Simulation summary

Na–Y pair (neutral atoms, isolated), lowest state found, referenced to the free atoms / scalar-relativistic MP2 (remark: not checked against measurements) / pair potential V(r) at r = 1.3 Å: 29.10 eV / pair potential V(r) at r = 1.4 Å: 20.61 eV / pair potential V(r) at r = 1.5 Å: 14.63 eV / pair potential V(r) at r = 1.6 Å: 10.46 eV / pair potential V(r) at r = 1.8 Å: 5.620 eV / pair potential V(r) at r = 2 Å: 3.272 eV
fcc ScH2 / rev-vdW-DF2 (remark: not checked against measurements) / harmonic ΔG of formation from Sc(s) + H2(g) at 200 °C and 1 bar H2: -0.481 eV per atom / harmonic ΔG of formation from Sc(s) + H2(g) at 300 °C and 1 bar H2: -0.431 eV per atom / harmonic ΔG of formation from Sc(s) + H2(g) at 400 °C and 1 bar H2: -0.382 eV per atom
W-site Si in free-standing 2H-WS2 single layer / rev-vdW-DF2 (remark: such values missed their lab check) / transition level ε(+/0) measured from the VBM: -0.03 eV / transition level ε(+/0) measured down from the CBM: 1.90 eV / (+1/0) charge transition level relative to the vacuum level: -5.96 eV / transition level ε(0/−) measured from the VBM: 0.99 eV / transition level ε(0/−) measured down from the CBM: 0.87 eV / (0/-1) charge transition level relative to the vacuum level: -4.94 eV
2H-MoS2 in P63/mmc, #194, silicon incorporated on the sulfur sublattice, optimal growth conditions for doping, Si at -0.59 eV and S at -1.33 eV on a chemical-potential scale where the pure elements are 0 / r2SCAN+rVV10 with HSE06 band edges (remark: not checked against measurements) / energy of formation for net charge -1 with the electron chemical potential at the VBM: 3.21 eV / energy of formation for net charge -2 with the electron chemical potential at the VBM: 4.34 eV / energy of defect formation with the Fermi level at the gap centre: 2.47 eV
gas-phase reaction e + CBrI2 → CI2 + Br⁺ + 2e / r2SCAN-D4//ωB97X-D3(BJ) (remark: not checked against measurements) / thermodynamic threshold energy at 0 K: 14.38 eV
amorphous In-Ga-Zn-O (In:Ga:Zn = 2:2:1), In atom (bonded to 6 O at 2.05 to 2.39 Å), quenched structure 3, no defects / LAK on r2SCAN geometries (remark: such values missed their lab check, which had only other elements; a learned potential made the glass) / indium-115 quadrupolar coupling C_Q: 219 MHz
bare Ir(111), Cl atom (bonded to 3 Ir of the surface) of reacted SiHCl3 (split into Cl2Si (on Ir), H (on Ir) and Cl (on Ir)), coverage 0.98 per nm² / PBEsol ΔSCF on r2SCAN+rVV10 geometries (remark: not checked against measurements; other products may be lower) / Cl 2p3/2 core-level shift (CLS) from Cl bound to Si in gas-phase SiHCl3 after conversion to the vacuum scale by adding the adsorbate-free surface's work function: -2.04 eV
amorphous indium gallium oxide (1:2 In:Ga) with one O replaced by N, charge -1, as a nitride ion, with N bonded to Ga at 1.87 Å, Ga at 1.89 Å, Ga at 1.95 Å, Ga at 2.29 Å / DFT-r2SCAN (remark: a learned potential made the glass) / highest harmonic LVM wavenumber of the defect in a rigid host: 756 cm⁻¹ / Bader effective charge of that N: -1.62 e
bare Ru(0001) slab, O atom (in O3Ru; bonded to Ru) of the adsorbed product of the step RuO4 → RuO3* + O*, at a coverage of 0.99/nm² / RPBE ΔSCF on r2SCAN+rVV10 geometries (remark: not checked against measurements; the product may have lower forms) / O 1s core-level shift (CLS) from O bound to Ru in gas-phase RuO4 after conversion to the vacuum scale by adding the adsorbate-free surface's work function: -4.76 eV
clean (001) surface of C54-TiSi2, reaction MoO2Br2 → MoOBr2* + O*, in-plane cell area 1.57 nm², pressure of the gas 10 Pa / transition-state theory on rev-vdW-DF2//r2SCAN+rVV10 (remark: this method missed its lab check on sticking probabilities; a higher saddle may lie on the way; includes a rearrangement of the surface; its electronic state is in doubt; other bonds change too; the product can fall back, so it assumes a further step that takes 1 s; the slab has a lower form; with estimated vibrations) / log10 of the site-normalised net rate (s⁻¹) at 150 °C, parallel reactions not considered: -1.3 / log10 of the site-normalised net rate (s⁻¹) at 250 °C, parallel reactions not considered: -0.9 / log10 of the site-normalised net rate (s⁻¹) at 350 °C, parallel reactions not considered: -0.6 / log10 of the site-normalised net rate (s⁻¹) at 450 °C, parallel reactions not considered: -0.4
loss of H⁺ from [ZnCl3(H2O)]⁻ to give [ZnCl3(OH)]²⁻ in aqueous solution / r2SCAN-D4/SMD//B3LYP-D4 with no outer waters and a literature proton hydration energy (remark: the same calculation in ωB97M-V/SMD missed its lab check; the method's mean absolute error on like measurements is 4.0 log units) / acid dissociation exponent at 25 °C: 12.6
the gas-phase reaction Ni(acac)2 → Ni(CH3C(O)CHCO)(acac) + CH3, acac: acetylacetonate / a collision-limit estimate on ωB97M-V//PBE0-D3(BJ) with Lindemann falloff (remark: not checked against measurements; spin-contaminated; a ground state's spin is unsure) / log10 of an upper bound on the rate constant in s⁻¹ at 300 °C, in 100 Pa of N2: -9.8